Calculated properties

At the r2SCAN+rVV10 level, K2ZrSnTe4 (P2/m, #10) shows a volume per atom of 34 Å³ per atom.